Calculated properties

Within vdW-DF2, C2H2 adsorbed on bare TiN(100) (coverage 0.86 per nm², intact) is found to have a shortest bond from adsorbate C to surface Ti of 2.18 Å.